Simulation summary

According to r²SCAN+rVV10, ordered Hf0.8Zr0.2Co (P4/mmm) has a maximum local spin moment of 1.443 Bohr magnetons. At the DFT-r2SCAN level, a neutral strontium antisite on the magnesium site (Sr_Mg) (5-fold site) in Sr2Mg3GaSn4 (P-4m2) (30-atom cell) shows a mean radial shift ⟨Δr⟩ of the defect's first neighbours (negative if inward) of 0.318 Å and a maximum change in position of a host atom of 0.425 Å.